When the gas-phase oxidative-addition pathway from MoBr4 + CH3CH2I to Mo(C2H5)Br4I is calculated with ωB97X-D3(BJ), the d(C–I) of the broken bond in the product is 2.90 Å, the Mayer bond order of the broken C-I bond in the product is 0.06, the Mo-C distance in the product (new bond) is 2.21 Å, the product Mayer bond order for the newly created Mo–C bond is 0.90, the Mo-I distance in the product (new bond) is 2.70 Å and the product Mayer bond order for the newly created Mo–I bond is 1.19. We ran ωB97X-D3(BJ) on the transition state of the gas-phase oxidative addition RuH2(PF3)3 + CH3CH2I → RuH2(C2H5)I(PF3)3 (singlet path) and found that its length of the C-I bond being cleaved is 2.64 Å, its MBO of the breaking C–I bond is 0.52, its bond-forming Ru···C distance is 2.77 Å, its Ru–C Mayer bond order (forming bond) is 0.34, its bond-forming Ru···I distance is 2.75 Å and its Ru–I Mayer bond order (forming bond) is 0.62.